First-principles data

compound	symmetry	theory	remark	TaAu4–ZrAu4 mixing energy (I4/mmm endmembers as reference) [meV/atom]
ZrTaAu8	Cmmm	r²SCAN+D3(BJ)-ATM	doubtful: the cell and its end members may not have kept one structure	62.56